We ran rigid-ion Morse (force field) on BaMg2Si2O7 (C2/c) (+3% biaxial strain in the (001) plane) and found that its lowest optical phonon frequency at Γ (imaginary shown as negative) is 44.80 cm^-1.
We ran hybrid DFT (HSE06) on InBi (P-6m2) (+1% uniaxial strain along [0001]) (remark: doubtful: it relaxed to a cell whose proportions differ from the given one's by over 8%) and found that its electronic density of states near the Fermi level (within about 0.2 eV) is 0.445 states/eV per atom, its ⟨vF⟩ is 12.04 10⁵ m/s, its energy relative to the unstrained structure is 1.066 meV/atom and its uniaxial stress (+ tensile, − compressive) is 0.900 GPa.
We ran rVV10 on ScSbSeTe₂ (#160) and found that its volume is 30.0 Å3/atom.
When BaFe3O4 (Cmmm) is calculated with EV93 (remark: doubtful), the net magnetization is 1.00 Bohr magnetons per atom.